First-principles data

Q: What does HSE06 give for Pd_Si in β-Si3N4 in P63/m (net spin 1 μB at charge -3 and 0 μB at charge -4) (remark: an unsure charge correction; such values missed their lab check)?
A: The emission FWHM at 0 K for hole capture in charge state -4 is 0.50 eV.

Task: estimate the DD-r2SCAN result for Os_Zr in monoclinic ZrO2 (net spin 2 μB at charge +2 and 3 μB at charge +1) (remark: a lower electronic state was found; such values missed their lab check).
Answer: luminescence band width at 0 K for capture of an electron by the defect with charge +2 0.58 eV